At the PBEsol level, monoclinic Y6SiTe3S2 [C2/m, No. 12] shows a bulk modulus B_0 of 76 GPa. According to OFR2, Ga replacing Al (Ga_Al) in tetragonal AlZnLa [P4/nmm, No. 129] (on 1 of 8 sublattice sites) (remark: doubtful: it includes the strain energy of another functional's geometry) has a substitutional energy of -0.16 eV. At the HSE06 level, the (100) surface of tetragonal PdSrSi3 [I4mm, No. 107] (10.7 Å thin film) shows a calculated E_gap of 0.00 eV. At the DD-r²SCANH level, a neutral F vacancy defect (Vac_F) in trigonal TiNa2F6 [P-31m, No. 162] (calculated in a cell of 27 atoms) shows a calculated largest gap near E_F of 4.980 eV, a calculated HOMO-LUMO gap of 4.787 eV, a total spin moment m_s of the cell of 1 μ_B and a maximum spin magnetic moment on a single atom of 0.752 μ_B. At the r2SCAN level, the (100) surface of tetragonal AlInSrTe4 [P4/nbm, No. 125] (12.4 Å thin film) shows a surface energy σ of 0.21 J m⁻². According to PBEsol, the (100) surface of orthorhombic Bi2Ca3NaH [Immm, No. 71] (4.6 Å thin film) has a surface energy σ of 0.66 J m⁻². At the PBEsol level, the (100) surface of tetragonal In5PAs2Sb2 [I-4m2, No. 119] (8.8 Å thin film) shows an EA of 4.00 eV. At the PBEsol level, Ta replacing Ti (Ta_Ti) in tetragonal ordered Hf0.8Ti0.2C [I4/m, No. 87] (on 1 of 4 sublattice sites) shows a substitutional energy of -0.22 eV. At the r2SCAN level, the (001) surface of orthorhombic ZnSe [Pmmn, No. 59] (8.0 Å thin film) shows an E_vac − E_F of 5.20 eV. In the lab, ZnSe (F-43m) shows a work function of 4.84 eV. According to PBEsol, orthorhombic VZrHf5Sb2 [Amm2, No. 38] has a bulk modulus B_0 of 120 GPa. According to r²SCAN+SOC, the (101) surface of tetragonal In3Sr2Ba [P4/mmm, No. 123] (7.7 Å thin film) has an E_vac − E_F of 2.94 eV. At the PBEsol level, Sr replacing Na (Sr_Na) in rhombohedral Cu3Na2KP2 [R-3m, No. 166] (on 1 of 8 sublattice sites) shows a substitutional energy of -0.64 eV. At the HSE06 level, a neutral Ni interstitial in Ba4NiO6 [R-3c] (44-atom cell) shows a largest displacement of a host atom of 1.389 Å. At the PBEsol level, tetragonal Ni2NbSi2 [I4/mmm, No. 139] shows a V/N of 12.7 A^3/atom. According to vdW-DF2, Sn replacing Ga (Sn_Ga) (next to 3 As and 1 P) in monoclinic Al2Ga3P2As3 [C2, No. 5] (on 1 of 9 sublattice sites) (remark: doubtful: it includes the strain energy of another functional's geometry) has a substitutional energy of 1.66 eV. At the PET-MAD-S 1.6 (machine-learned potential) level, tetragonal ScBaP [P4/nmm, No. 129] shows a V/N of 31.6 A^3/atom.